{"compound": "clean (-111)-oriented monoclinic ZrO2 surface", "system": "Mo atom (bonded to O and 4 Cl, and to O of the surface) of intact adsorbed MoOCl4, coverage 0.75 × 10¹⁴ cm⁻²", "method": "PBEsol ΔSCF on r²SCAN+rVV10 geometries", "remark": "not checked against measurements; partly dissociated, with a bond stretched by over 18%; less sure, as electrons probably drifted into a level that the hole pulls down; less sure for a transition metal in a compound", "Mo 3d5/2 core-level binding energy shift ΔEB referenced to Mo coordinated by O and 4 Cl in the free MoOCl4 molecule [eV]": -2.34}
{"compound": "amorphous In-Ga-Zn oxide (In:Ga:Zn = 2:3:1)", "system": "O atom (bonded to 2 In and 1 Ga; 3.60 Å from the defect) at an O vacancy holding two H (charge 0; as two H on metals; the missing O was bonded to 2 In and 1 Ga; nearest metals Ga at 1.8 Å, In at 2.1 Å, In at 2.5 Å, Ga at 3.0 Å and Zn at 3.0 Å)", "method": "HSE06 on r²SCAN geometries", "remark": "such values missed their lab check; a learned potential made the glass", "electric quadrupole coupling constant C_Q of the O-17 nucleus [MHz]": 5.41}